DFT results

Formula & Case & Theory & Remark & Result \\
\hline
amorphous HfO2 with 6.7 OH/nm² & reaction O-H* + HfCl4 → O-HfCl3* + HCl at a full inhibitor layer of hexafluoroacetylacetone (enol) (bound by Hhfac + OH* → C5HO2F6* + H2O; 2.5 per nm²), less one molecule per cell,, supercell area 1.19 nm², p_gas = 10 Pa & transition-state theory on HSE06-D3(BJ)//r2SCAN+rVV10 & not checked against measurements; one patch of a glass that a learned potential made; the reference layer relaxed to a lower form; with estimated vibrations & Arrhenius Ea of the reaction from the adsorbed state at 250 °C 0.88 eV; log10 of the rate constant from the adsorbed state in s⁻¹ at 250 °C 4.6; log10(k_rev/s⁻¹) at 250 °C 10.3; Ea for desorption of the gaseous product (Arrhenius, 250 °C) 0.44 eV; log10 k in s⁻¹ for the product desorption step at 250 °C 10.0; base-10 logarithm of the reactive sticking coefficient, 250 °C 0.0 \\
clean TiN(100) & reaction SiH3(NSi2H6) → SiH3* + NSi2H6* at a full inhibitor layer of aniline (bound by aniline → C6H6N* + ½ H2; 4.5 per nm²), less one molecule per cell,, supercell area 1.78 nm², p_gas = 10 Pa & transition-state theory on rev-vdW-DF2//r2SCAN+rVV10 & not checked against measurements; from a constrained structure, not a true saddle; the top may be a constrained point on the way into the layer; with estimated vibrations & Arrhenius Ea of the reaction from the adsorbed state at 250 °C 0.82 eV; log10 of the rate constant from the adsorbed state in s⁻¹ at 250 °C 8.1; log10(k_rev/s⁻¹) at 250 °C 11.9; log10(r_fwd / s⁻¹) per site at 250 °C, reverse reaction neglected 2.3 \\